Computed values

PBEsol predicts that tetragonal BaS₃ (space group P4̄2₁m) (-3% biaxial strain in the (110) plane) has a bulk modulus B of 51 GPa.
PBE predicts that hcp La (-0.75% biaxial strain in the (10-10) plane) has a DOS within ~0.2 eV of E_F of 1.912 states/eV per atom.